Stillinger-Weber (force field) gives Cd4Zn2S3Se3 (P3m1) a shear modulus (Hill average) of 36.66 GPa, a Young's modulus (Hill average) of 92.57 GPa, an elastic constant C11 of 116.5 GPa, an elastic constant C12 of 42.16 GPa, an elastic constant C13 of 36.65 GPa and an elastic constant C33 of 120.9 GPa.
DFT-PBEsol gives MnPtH6 (R-3) a shear modulus (Hill average) of 18.55 GPa, a Young's modulus (Hill average) of 48.24 GPa, an elastic constant C11 of 69.04 GPa, an elastic constant C12 of 18.64 GPa, an elastic constant C13 of 24.06 GPa and an elastic constant C33 of 95.81 GPa.
PET-MAD-S 1.6 (machine-learned potential) predicts that Cd2Pb2S3Se (#166) has a shear modulus (Hill average) of 27.16 GPa, a Young's modulus (Hill average) of 71.35 GPa, an elastic constant C11 of 93.89 GPa, an elastic constant C12 of 48.08 GPa, an elastic constant C13 of 47.54 GPa and an elastic constant C33 of 99.87 GPa.
PET-OMat-S (machine-learned potential) predicts that AgPt3Mo4 (#35) has a shear modulus (Hill average) of 107.8 GPa, a Young's modulus (Hill average) of 281.4 GPa, a Poisson's ratio (Hill average) of 0.305, a longitudinal speed of sound in a polycrystal of 5.175 km/s, a transverse speed of sound in a polycrystal of 2.740 km/s and an elastic Debye temperature of 365.2 K.